DFT (r2SCAN) predicts that ZrPd2Ge3 (I4/mmm, no. 139) has a density of 8.213 g/cm³, a mean distance to the nearest neighbour of 2.524 Å, a lattice constant a of 4.070 Å, a lattice constant c of 25.48 Å and a mean distance from the Pd site to its first shell of neighbours of 2.452 Å.
DFT (r2SCAN) gives Rb3TcH6 (Fm-3m, no. 225) a density of 3.410 g/cm³, a mean distance to the nearest neighbour of 2.142 Å, a lattice constant a of 8.887 Å and a mean distance from the Tc site to its 6 nearest neighbours of 1.772 Å.
DFT (PBEsol) predicts that TlIBr6 (R-3m) has a density of 4.507 g/cm³, a mean distance to the nearest neighbour of 2.834 Å, a lattice constant a of 7.217 Å, a lattice constant c of 19.86 Å and a mean distance from the Br site to its first shell of neighbours of 2.668 Å.
DFT (r2SCAN) gives Ti4NbMo5 (P4/mmm, no. 123) a density of 7.969 g/cm³, a mean distance to the nearest neighbour of 2.740 Å, a lattice constant a of 3.177 Å, a lattice constant c of 15.78 Å and a mean distance from the Ti site to its 8 nearest neighbours of 2.742 Å.
DFT (r2SCAN) predicts that Sc3FeO6 (Cmc21) (remark: not the ground state) has a density of 4.269 g/cm³, a mean distance to the nearest neighbour of 1.974 Å, a lattice constant a of 8.302 Å, a lattice constant b of 10.41 Å, a lattice constant c of 5.158 Å and a mean distance from the Sc site to its 7 nearest neighbours of 2.200 Å.
DFT (r2SCAN) gives CuAu2Sn4 (C2/m, no. 12) a density of 9.818 g/cm³, a mean distance to the nearest neighbour of 2.700 Å, a lattice constant a of 12.78 Å, a lattice constant b of 4.191 Å, a lattice constant c of 7.066 Å and a β of the conventional cell of 123.5 °.
DFT (PBEsol) predicts that TiNiSi3 (Cmmm, no. 65) has a density of 4.527 g/cm³, a mean distance to the nearest neighbour of 2.277 Å, a lattice constant a of 3.813 Å, a lattice constant b of 20.08 Å, a lattice constant c of 3.656 Å and a mean distance from the Ti site to its 14 nearest neighbours of 2.883 Å.
DFT (PBEsol) predicts that MgPbZn2Se4 (I-42m, no. 121) has a density of 5.237 g/cm³, a mean distance to the nearest neighbour of 2.543 Å, a lattice constant a of 5.943 Å, a lattice constant c of 12.18 Å and a mean distance from the Pb site to its 4 nearest neighbours of 2.897 Å.